Computed values

HSE06 hybrid DFT gives a substitutional Zr impurity at the Al site next to a substitutional C impurity at the N site in wurtzite aluminum nitride [P6₃mc] (charge +1, spin 1/2, about C3v symmetry, nucleus: N with 4 Al at 1.90 to 1.96 Å, 5.08 Å from the atom with the most spin) an a_iso(¹⁴N) of 0.97 MHz, an axial part b of the ¹⁴N hyperfine interaction (A∥ = a_iso + 2b) of 0.60 MHz, an e²Qq/h (¹⁴N) of 0.55 MHz, a quadrupolar asymmetry parameter ηQ of 0.00, a ∫(ρ↑ − ρ↓) dV over the atom's Voronoi cell of 0.011 electrons and a p-projected spin magnetization within the atom's PAW sphere of 0.008 electrons.